Calculated properties

α-quartz SiO₂(0001) surface with 9.7 geminal OH groups per nm², etch step (*O)SiF3 + HCl(g) + NH3(g) → *OH + NH3(g) + SiClF3(g) (HCl breaking the last Si-O back bond, with NH3 as the proton's relay; once the site has reacted with 1 HF), simulation box with 1.44 nm² in-plane area by r2SCAN+rVV10 (remark: this method missed its lab check on barriers; a barrierless path may exist; a higher saddle may lie on the way; the saddle covers only a later part of the step; the saddle covers only part of the step) => backward activation energy Ea,b (adsorbed products as reference) 0.43 eV
hydroxylated m-HfO₂(1̄11) with 2.3 terminal and 2.3 bridging OH groups per nm², band of the antisymmetric Hf-O stretch of O bonded to two Hf (mixed with the antisymmetric Hf-O stretch of O bonded to three Hf; one mode per cell) at the reacting site after the step O-H* + O-Hf(OH)3* → (O)2Hf(OH)2* + H2O (earlier: HfCl4 binds at O-H and loses Cl as HCl, then H2O replaces the grafted group's Cl with OH, releasing HCl (three times)), computational cell 1.3 nm² in area by GGA-PBEsol (remark: such values missed their lab check in r2SCAN+rVV10; the product may have lower forms; less sure, as it couples to atoms that were held) => harmonic wavenumber 701 cm⁻¹
Zn₂SnO₄ (P₄₁₂₂):Ta_Sn 12.5%, 1.5×10²¹ cm⁻³, periodic dopants in charge state q = 0, undoped lattice parameters from r2SCAN, w/o SOC by r²SCAN (remark: not checked against measurements) => v_doped/v_undoped (band velocity at the Fermi surface, supercell folding corrected) 0.91, retained spectral weight (unfolded band, Fermi surface) 89 %, relative Ta weight in the band's Fermi-surface states 4.9 %, percentage contribution of the replaced atom to the undoped band at the Fermi level 2.7 %
TiN(100) clean surface, reaction B2H6 → H* + B2H5* (dissociative adsorption), slab model with a 1.16 nm² lateral cell by transition-state theory on rev-vdW-DF2//r2SCAN+rVV10 (remark: r2SCAN+rVV10 missed its lab check on barriers; a lower path may exist) => base-10 logarithm of the per-site rate (s⁻¹, per free site) of barrier crossing from the gas at 1 Torr and 100 °C -13.2, base-10 logarithm of the per-site rate (s⁻¹, per free site) of barrier crossing from the gas at 1 Torr and 200 °C -10.0, base-10 logarithm of the per-site rate (s⁻¹, per free site) of barrier crossing from the gas at 1 Torr and 300 °C -7.8, base-10 logarithm of the per-site rate (s⁻¹, per free site) of barrier crossing from the gas at 1 Torr and 400 °C -6.3, log10(k/s⁻¹) from the adsorbed state at 100 °C -7.7, log10(k/s⁻¹) from the adsorbed state at 200 °C -3.3
wurtzite aluminium nitride, vacancy–Sc defect pair (VAl–ScAl), total magnetic moment 3 μB for q = 0 and 2 μB for q = -1 by HSE (remark: the spin is unsure; such energies were too low in their lab check) => classical (Franck-Condon) emission energy for radiative electron capture at charge 0 3.10 eV, vertical optical transition energy for electron ionization at q = -1 4.42 eV, vertical emission energy for recombination of a valence band hole with the defect in charge state -1 1.17 eV, vertical absorption energy for exciting a valence band electron to the defect at charge 0 2.49 eV
gaseous Pt(N(CH3)2)F5 by ωB97M-V//ωB97X-D3(BJ) (remark: spin-contaminated; a species has a lower, rearranged form) => 2S + 1 of the lowest-energy spin state 1
gaseous La(NH2)(OEt)2, name: amidodiethoxolanthanum by ωB97X-D3(BJ) => Hirshfeld charge q(La) 1.01 e, Hirshfeld charge on the NH2 ligand -0.32 e, net Hirshfeld charge of each ethoxy ligand -0.35 e
reaction Hf(cyclo[CCHCHCHCH])Cp(NH)Cl* → Hf(cyclo[CCHCHCHCH])(NH)Cl* + (Cp)* on Hf/N-terminated HfN(100) by harmonic transition-state theory on optB88-vdW//rev-vdW-DF2 (remark: the same calculation in rev-vdW-DF2 missed its lab check on barriers) => log10(k1/s⁻¹), forward step, T = 200 °C -2.0, log10(k1/s⁻¹), forward step, T = 300 °C 0.6, log10(k1/s⁻¹), forward step, T = 400 °C 2.4, common logarithm of the rate constant of the back reaction in s⁻¹ per site, at 300 °C and unit coverages -3.1
N-covered W(110) at a coverage of 7.1 N atoms/nm², starting from the clean surface, reaction 1/2 N2(g) → N(surface), periodic surface cell, 0.85 nm² in area by r2SCAN+rVV10 (remark: this method missed its lab check) => ΔEr averaged over coverage from 0 to this value -2.02 eV, mean energy of reaction for raising the coverage from 4.7 per nm² to this value -1.71 eV
the reaction SiH4* + F* → SiH3* + HF* on Si/Ti-terminated C54-TiSi2(131) (axes a < b < c) by optB88-vdW//rev-vdW-DF2 (remark: not checked against measurements) => reaction energy with each species adsorbed separately 0.99 eV
bare Au(111), ordered monolayer of the alkyne C6H10 (R-C≡CH → RCC* + ½ H2, R = butyl), 3.92 molecules per nm², 2 per cell by optB88-vdW on rev-vdW-DF2 geometries (remark: not checked against measurements; without the herringbone reconstruction) => grafting energy per molecule from the vapour onto the ungrafted surface (favourable when negative) -0.16 eV
non-crystalline Ga-Zn oxide of metal composition Ga:Zn = 2:1, Zn atom (bonded to 4 O; to 5 O without the defect; 3.13 Å from the defect) at an O vacancy with one H 3.0 Å away (charge -1; as H on metal; the missing O was bonded to 2 Ga and 2 Zn; the metals nearest to the vacant site are Ga at 1.1 Å, Ga at 1.7 Å, Zn at 2.5 Å, Ga at 3.2 Å and Zn at 3.4 Å) by r²SCAN (remark: not checked against measurements; a learned potential made the glass; metals trap two of the electrons; includes a lasting rearrangement of the glass; without the cell's charged background, about 0.2 eV higher per unit of positive charge; with the core hole its sign may differ) => ΔEB(Zn 1s, initial state) with respect to the pristine-film Zn average -0.49 eV, Zn 1s BE shift (initial state only, same atom, defective minus pristine) -0.07 eV
near-interfacial V_O in an amorphous HfO₂/Al₂O₃ bilayer, both layers amorphous, depth in a-Al₂O₃ = 0.1 Å, relative to interface 1 by HISS (remark: one site in one model; a metastable level in HSE06; the glass itself may hold the carrier; the same calculation in HSE06 missed its lab check) => 0/-1 trap level above the valence band edge of amorphous HfO₂ 5.50 eV
Hf₀.₅Zr₀.₅O₂/SiO₂ bilayer on (001) silicon, Zr atom (bonded to 6 O at 1.95 to 2.52 Å and 1 Si at 3.26 Å; 2.0 Å from the defect's centre; 0.8 Å into the amorphous Hf0.5Zr0.5O2 from the SiO2/Hf0.5Zr0.5O2 interface nearest the channel's lower face) at an O vacancy (charge 0; 0.1 Å into the amorphous Hf0.5Zr0.5O2 from the SiO2/Hf0.5Zr0.5O2 interface nearest the channel's lower face) in a stack by HSE (remark: one small model of the interface) => ground-state intrinsic atomic orbital (IAO) charge on the zirconium atom 1.58 e
amorphous Ga-Zn oxide (Ga:Zn = 1:2), Zn atom (bonded to 5 O at 1.94 to 2.10 Å), defect-free, quenched sample 3 by r²SCAN (remark: such values missed their lab check; a learned potential made the glass) => QCC C_Q for Zn-67 14.7 MHz, asymmetry parameter η of the electric field gradient tensor 0.25
cubic Y2O3 (Ia-3), Al on Y's site next to Hf on Y's site, charge +1, C1 symmetry, local vibrational mode: the 2nd highest of 2 found about its light atoms, mostly of atoms other than the defect's Al by PBEsol at r2SCAN's lattice (remark: its lab check passed, but had no case like this; the structure may be metastable in r2SCAN) => harmonic wavenumber 626 cm⁻¹
amorphous indium gallium zinc oxide with an atomic ratio of In:Ga:Zn = 4:1:1, O atom (of those within 4 Å) whose 1s level changes most at interstitial H (charge -1) by HSE06 ΔSCF on r2SCAN geometries (remark: not checked against measurements; a learned potential made the glass; without the cell's charged background, about 0.2 eV higher per unit of positive charge; some sites aren't minima in HSE06; some sites include a lasting rearrangement of the glass; most sites probably have a lower form) => O 1s XPS binding-energy shift from the element's mean in the defect-free film (28-site average) -0.32 eV, O 1s core-level binding energy shift relative to the O average in the defect-free film (minimum over 28 sites) -1.08 eV, O 1s core-level shift (CLS) from the mean O 1s BE of the defect-free film, maximum across 28 sites 0.70 eV, site-averaged oxygen 1s core-electron binding energy shift (ΔCEBE) for the 3 sites bonded to 2 indium and 1 gallium atoms, relative to the oxygen mean in the defect-free film -0.10 eV, mean O 1s core-level binding-energy shift over the 3 sites bonded to 2 In, 1 Ga and 1 Zn (relative to the O mean in the defect-free film) -0.27 eV, site-averaged oxygen 1s core-electron binding energy shift (ΔCEBE) for the 4 sites bonded to 2 indium and 1 zinc atoms, relative to the oxygen mean in the defect-free film -0.77 eV
HfAu₃ (#59), averaged over crystal orientations, single-crystalline, specularity p = 0, a axis shorter than b by RPBE + a Boltzmann size-effect model (remark: not checked against measurements; its bulk resistivity comes from a calculation that missed its lab check) => electrical resistivity as a 5 nm thin film at 295 K 41.7 uOhm cm, electrical resistivity as a 10 nm thin film at 295 K 33.5 uOhm cm, electrical resistivity as a 20 nm thin film at 295 K 29.3 uOhm cm, electrical resistivity as a 50 nm thin film at 295 K 26.9 uOhm cm
ceria (cerium(IV) oxide), Ni substituting for Ce (NiCe) by r2SCAN with HSE06 band edges (remark: less sure for a partly filled d or f shell; r2SCAN misplaces the host's 4f levels; the host's gap may be too narrow; this method missed its lab check) => (3+/5+) defect level above the top of the valence band 0.76 eV, (3+/5+) defect level below the bottom of the conduction band 2.87 eV, (−/+) defect level above the top of the valence band 1.44 eV, (−/+) defect level below the bottom of the conduction band 2.19 eV, (2−/−) defect level above the top of the valence band 1.93 eV, (2−/−) defect level below the bottom of the conduction band 1.70 eV
MgZnO2 (Pmc21) with Ge on 3.12% of the Zn sites (6.6×10²⁰ cm⁻³), ordered alloy, periodic array of neutral dopants, at the undoped r2SCAN lattice, lowest competing form, site symmetry 1 by r²SCAN (remark: not checked against measurements) => energy relative to the preferred form with site symmetry m 0.08 eV, avg. NN bond length at the Ge atom 2.141 Å, length of the shortest bond to germanium 1.945 Å, length of the longest bond between germanium and its nearest neighbours 2.682 Å, Ge off-center displacement 0.13 Å
bare Si0.5Ge0.5(100), with buckled dimers (p(2×2)), N atom (in FN; bonded to F, and to Si and Ge of the surface) of reacted NF3 (split into FN (on Ge and Si), F (on Si) and F (on Ge)), coverage 0.82 per nm² by HSE06 ΔSCF on r2SCAN+rVV10 geometries (remark: not checked against measurements; one random arrangement of the alloy; other products may be lower; less sure, as electrons probably drifted into a level that the hole pulls down) => ΔBE(N 1s) vs. gas-phase NF₃ (reference N bonded to 3 F) -10.59 eV
cobalt metal (#194), stretched along [0001] with all other stress components relaxed to a constant 4 GPa hydrostatic pressure, stress and strain in excess of their hydrostatic values by GGA-PBEsol (remark: past the first instability in PBEsol) => interatomic distance for the most elongated Co–Co neighbor pair under 27.5% tensile strain 2.863 Å, interatomic distance for the most elongated Co–Co neighbor pair under 30% tensile strain 2.905 Å, interatomic distance for the most elongated Co–Co neighbor pair under 32.5% tensile strain 2.948 Å, interatomic distance for the most elongated Co–Co neighbor pair under 35% tensile strain 2.991 Å
Ho-doped tetragonal (P42/nmc) ZrO₂ with Ho on 18.8% of cation sites and compensating vacancies on 4.69% of O sites, fully relaxed, single Zr₂₆Ho₆O₆₁ SQS by r²SCAN (remark: not checked against measurements; the tetragonal cell has distorted in this method; nearer to cubic than to tetragonal) => pseudocubic short-axis length 5.157 Å, intermediate edge length of the pseudocubic cell 5.159 Å, maximum pseudocubic lattice parameter 5.164 Å
otherwise clean Ge(001)-2×1 under −1.5% in-plane strain, reaction SiH2Cl* → SiHCl* + H* (decomposition of an adsorbed fragment; the group's H moves to a surface Ge atom that is three or more bonds from its site, and its Si atom bonds to a surface Ge atom that is two bonds from its site) at the two atoms of one dimer (Ge-SiH2Cl and Ge-Cl), slab model with a 2.48 nm² lateral cell by r2SCAN+rVV10 (remark: this method missed its lab check on barriers; a higher saddle may lie on the way; a lower path may exist; a state with two lone dangling bonds may have a lower, spin-polarized form; other bonds change too; the reference surface relaxed to a lower form; the surface rearranged as it relaxed) => activation energy 1.92 eV, reverse activation energy 1.61 eV
amorphous HfOF₂, reaction Hf* + 4 F* + HNMe2(g) → Hf vacancy + HfF3(NMe2)(g) + HF(g) at a top Hf atom (originally bonded to 6 F), periodic surface cell, 1.39 nm² in area by rev-vdW-DF2//r2SCAN+rVV10 (remark: r2SCAN+rVV10 missed its lab check on which materials etch; one site of one small amorphous model) => overall energy of reaction per atom etched 3.31 eV
C interstitial near the nitrided SiO₂/4H-SiC interface on the polar (0001) and (000-1) faces, 5.5 Å into the amorphous SiO2 from interface 1, the Si face, (0001), of 4H-SiC against nitrided SiO2, bonded to 1 O + 1 Si at charge +2, bonded to 1 O + 2 Si at charge -1 by TASK (remark: one site in one model; includes a wider rearrangement of the stack; the defect moves or rebonds away from this site; the same calculation in HSE06 missed its lab check) => effective electron correlation energy, U_eff, of the defect in charge state 0 3.41 eV
clean α-Al₂O₃(0001), reaction AlCl3(N2H4)* + 3 H* (on O) → Al vacancy holding 3 H + AlCl3(N2H4)(g) at a top Al atom (originally bonded to 3 O), periodic surface cell, 1.37 nm² in area by rev-vdW-DF2//r2SCAN+rVV10 (remark: not checked against measurements; a state may be metastable) => energy cost of releasing the etch product from the surface into the gas phase 2.67 eV
an O vacancy near the interface of amorphous La2O3 on amorphous HfO2, 1.2 Å into the amorphous La2O3 from interface 1, at a site bonded to 1 Hf + 3 La by HSE (remark: one site in one model; the glass itself may hold the carrier; this method missed its lab check) => -1/-2 trap level above the valence band edge of amorphous HfO₂ 5.24 eV, EC − Et (-1/-2, a-HfO₂) 0.31 eV
c-boron nitride, S–C defect pair (SN–CN), charge +1, spin 1/2, about Cs symmetry, nucleus: N with 4 B at 1.53 to 1.59 Å, 2.57 Å from the atom with the most spin, mean of 2 alike by HSE => a_iso(¹⁴N) 3.27 MHz, axial part b of the ¹⁴N hyperfine interaction (A∥ = a_iso + 2b) 1.65 MHz, Voronoi spin population of the atom 0.025 electrons, atomic s spin population ρs (PAW sphere) 0.001 electrons, p contribution to the site's PAW-sphere spin magnetisation 0.020 electrons
non-crystalline In-Zn oxide of metal composition In:Zn = 1:1, In atom (bonded to 5 O; 2.83 Å from the defect) at an O vacancy (charge +2; the missing O was bonded to 2 In and 2 Zn; nearest metals Zn at 2.4 Å, In at 2.5 Å, Zn at 2.7 Å, In at 2.8 Å and Zn at 2.9 Å) by HSE06 on r2SCAN geometries (remark: such values missed their lab check, which had only other elements; a learned potential made the glass) => ¹¹⁵In quadrupolar coupling constant C_Q -101 MHz
non-crystalline Ga-Zn oxide of metal composition Ga:Zn = 5:1, Ga atom (bonded to 4 O; 2.71 Å from the defect) at an O vacancy holding two H (charge 0; as two H on metals; the missing O was bonded to 3 Ga; nearest metals Ga at 1.7 Å, Ga at 1.9 Å, Ga at 2.1 Å, Zn at 2.9 Å and Ga at 3.0 Å) by r²SCAN (remark: such values missed their lab check; a learned potential made the glass) => gallium-71 quadrupolar coupling C_Q -8.8 MHz, asymmetry parameter η of the electric field gradient tensor 0.67
the product complex of the gas-phase protolysis Nb(CH3O)5 + HCOOH → Nb(CH3O)4(HCOO) + CH3OH, singlet by r2SCAN-D4//ωB97X-D3(BJ) (remark: not checked against measurements) => ΔH_298 with respect to the isolated reactants -113.1 kJ/mol